DFT results

Compound	Symmetry	System	Functional	Remark	S 2p binding energy minus that of sulfur substituting for carbon in charge state +2 [eV]	Initial-state S 2p binding-energy shift with respect to the S_C defect with charge +2 [eV]	Core-hole screening contribution to the S 2p binding-energy shift with respect to substitutional S_C with charge +2 [eV]
4H-SiC	P63mc	O on C's site next to S on C's site, 4H polytype, charge +2, on the C site with 4 Si at 1.89 Å, atom: S with 4 Si at 2.17 to 2.46 Å and 1 O at 2.75 Å, part of the defect	r2SCAN ΔSCF	such values missed their lab check, which had only other elements	-0.53	-0.49	-0.04